Calculated properties

Task: estimate the r²SCAN result for hexagonal ScHSe (P-6m2).
Answer: gap slope with pressure -5.9 meV/GPa, calculated gap slope with log volume 0.58 eV, calculated least direct gap slope with log volume 0.58 eV and hydrostatic bulk modulus 98.6 GPa

Q: What does r²SCAN give for monoclinic BaIn2O4 (barium indium oxide) (P2_1/c)?
A: The gap slope with pressure is 26.6 meV/GPa, the calculated gap slope with log volume is -3.31 eV, the calculated least direct gap slope with log volume is -3.31 eV and the hydrostatic bulk modulus is 124 GPa.

Task: estimate the r²SCAN result for orthorhombic MgTeO3 (Pnma).
Answer: gap slope with pressure -7.0 meV/GPa, calculated gap slope with log volume 0.66 eV, calculated least direct gap slope with log volume 0.96 eV and hydrostatic bulk modulus 93.4 GPa

Q: What does r²SCAN+rVV10 give for Na4CdP2 (R-3m)?
A: The gap slope with pressure is 73.2 meV/GPa, the calculated gap slope with log volume is -1.94 eV, the calculated least direct gap slope with log volume is -2.09 eV and the hydrostatic bulk modulus is 26.5 GPa.

Q: What does r²SCAN give for Ti2FeNiSb2 (R3m)?
A: The gap slope with pressure is 6.3 meV/GPa, the calculated gap slope with log volume is -0.93 eV, the calculated least direct gap slope with log volume is -0.76 eV and the hydrostatic bulk modulus is 147 GPa.

Task: estimate the r²SCAN+U result for Cr(SO4)F (C2/c).
Answer: gap slope with pressure 37.0 meV/GPa, calculated gap slope with log volume -2.26 eV, calculated least direct gap slope with log volume -3.57 eV, log moment slope with log volume 0.04 and hydrostatic bulk modulus 61.0 GPa

Q: What does r²SCAN+rVV10 give for K2CuTaS4 (Fddd)?
A: The gap slope with pressure is -7.3 meV/GPa, the calculated gap slope with log volume is 0.17 eV, the calculated least direct gap slope with log volume is -0.13 eV and the hydrostatic bulk modulus is 22.9 GPa.

Q: What does r²SCAN give for trigonal Na2Al2O(BO3)2 (P-31c)?
A: The gap slope with pressure is 39.9 meV/GPa, the calculated gap slope with log volume is -2.69 eV, the calculated least direct gap slope with log volume is -3.06 eV and the hydrostatic bulk modulus is 67.3 GPa.